Calculated properties

| compound | symmetry | system | theory | remark | result |
|---|---|---|---|---|---|
| CdHg4SeTe4 | Imm2 | -1% biaxial strain in the (001) plane | r2SCAN | - | energy relative to the unstrained cell 0.822 meV/atom; mean in-plane stress, positive in tension -0.389 GPa |
| W₃S₂Se₂Te₂ | No. 156 | P3m1-type order, 4% pairs of dissimilar atoms | LDA | doubtful: it includes the strain energy of another functional's geometry | energy relative to the P3m1 order with 0% unlike pairs -3.440 meV/atom |
| EuPdRuGe₂ | No. 119 | - | MACE-MPA-0 (machine-learned potential) | - | elastic constant C44 47.30 GPa; Poisson's ratio (Hill average) 0.301; longitudinal speed of sound in a polycrystal 4.014 km/s; transverse speed of sound in a polycrystal 2.143 km/s; elastic Debye temperature 266.4 K |
| Ni₂CuZn | No. 225 | - | PBEsol | - | volume 11 Å³/atom |
| Pb4GeS2Se3 | R-3m | - | PBE0 | - | volume 27 Å³/atom |
| Ca2Au3Ga | R-3m | - | r2SCAN | - | formation energy -0.7 eV/atom |
| Gd₂Mn₂O₇ | No. 12 | uniaxial ε_[100] = -3.6%, ε_⊥ = 0 | r2SCAN | - | density of states within about 0.4 eV of the Fermi level 0.219 states/eV per atom; spin polarisation near the Fermi level 100 %; largest spin moment on one atom 6.778 μB; energy relative to the unstrained cell 14.74 meV/atom; uniaxial stress, positive in tension -8.645 GPa |
| Mn₃Pt | No. 194 | - | LDA | - | density of states within about 0.2 eV of the Fermi level 0.547 states/eV per atom |
| USb | Fm-3m | - | PBEsol | - | net magnetic moment 1.3 μB/atom |
| In2Al2As3Sb | R3m | - | PET-OMat-S (machine-learned potential) | - | formation energy -0.2 eV/atom |
| Pb₇Si₄C₃ | No. 160 | - | PET-OMat-S (machine-learned potential) | - | formation energy 0.7 eV/atom |
| ε1-Cu₃Ge | No. 59 | +1% (001) biaxial strain | PBEsol | - | volume 12 Å³/atom |
| CuInSnTe₄ | No. 82 | - | evGW0@r2SCAN | - | computed smallest direct gap 1.066 eV |
| FeCo2Ga | Fm-3m | - | v2-sregTM | - | density of states within about 0.2 eV of the Fermi level 0.237 states/eV per atom; mean Fermi velocity 6.904 10⁵ m/s; spin polarisation near the Fermi level 72.66 %; largest spin moment on one atom 2.748 μB |
| Bi₂SO₅ | No. 1 | P = 5 GPa | HSE06 | - | computed smallest direct gap 4.306 eV; hole mass (harmonic mean over directions) 1.191 m_e |
| ordered Ga₀.₅Al₀.₅N | No. 156 | P3m1-type order, 38% pairs of dissimilar atoms | LAK | doubtful: it includes the strain energy of another functional's geometry | energy relative to the P3m1 order with 25% unlike pairs 0.631 meV/atom |
| Mn₂FePtNi₈ | No. 8 | +0.8% (100) biaxial strain | HISS | - | computed band gap 0.0 eV |
| BaCdIrZn₆ | No. 156 | - | r2SCAN | - | volume 19 Å³/atom |
| ordered Sn₀.₅Si₀.₅Pb₇ | No. 160 | - | r2SCAN | - | volume 40 Å³/atom |
| Ti₅Mo₄Al | No. 123 | - | LDA | - | density of states within about 0.2 eV of the Fermi level 1.361 states/eV per atom |
| CoIrNiSi₆ | No. 156 | - | MACE-MPA-0 (machine-learned potential) | without LO-TO splitting | highest zone-center phonon frequency 360 cm-1 |
| CoPd5 | R32 | at 6 GPa | BLYP | - | density of states within about 0.2 eV of the Fermi level 1.279 states/eV per atom; spin polarisation near the Fermi level -67.07 %; largest spin moment on one atom 2.133 μB |
| NaCu₂VTe₄ | No. 111 | - | PBEsol | - | formation energy -0.3 eV/atom |
| Sr₃Ga₃Ge₂TaO₁₄ | No. 150 | (0001) biaxial strain, ε_∥ = +3%, ε_⊥ = 0 | r2SCAN | doubtful | hole mass (harmonic mean over directions) 3.279 m_e |
| Zn₂OCl₂ | No. 70 | uniaxial strain ε = +1% along [001] | MACE-MPA-0+D3(BJ) (machine-learned potential) | - | volume 17 Å³/atom |
| CdHg₂S₂Se | No. 36 | - | Stillinger-Weber (force field) | - | bulk modulus 61 GPa |
| ZnGeSb | P-3m1 | - | PET-MAD-S 1.6 (machine-learned potential) | - | lowest optical phonon at the zone centre (negative if imaginary) 22.61 cm⁻¹ |
| V₂Ir | No. 227 | - | BEEF-vdW | - | volume 13 Å³/atom |
| Ba₂CoCuN₂ | No. 47 | - | HSE06 | - | largest spin moment on one atom 1.760 μB |
| Ru3CuAl4 | Cmmm | - | PET-OMat-S (machine-learned potential) | - | lowest optical phonon at the zone centre (negative if imaginary) 125.5 cm⁻¹ |
| ordered Hf₀.₅Zr₀.₅Mo₂O₈ | No. 6 | -0.8% (001) biaxial strain | PET-OMAD-S (machine-learned potential) | - | volume 18 Å³/atom |
| OsRhPtNi | No. 47 | +2.4% (010) biaxial strain | MACE-MPA-0 (machine-learned potential) | - | energy relative to the unstrained cell 17.54 meV/atom; mean in-plane stress, positive in tension 7.940 GPa |